First-principles data

Task: estimate the GGA-PBEsol result for CsLaTa2O6 (Fm-3m).
Answer: cell volume per atom 13.4 A^3/atom

Task: estimate the HSE result for a sheet of Bi2O2ClBr (-1% biaxial strain in its plane) (remark: doubtful).
Answer: CBM depth below vacuum 4.44 eV